First-principles data

formula; symmetry; theory; bulk modulus B [GPa]
Ga3AlP3Sb; R3m, No. 160; PET-OMAD-S (machine-learned potential); 70
Sc6Al2CO; Fm-3m, No. 225; SevenNet-0 (machine-learned potential); 94
Ta3ZrC4; Pmmm, No. 47; HSE06; 321
Y3Pd2Zn; P4/mmm, No. 123; PBEsol; 87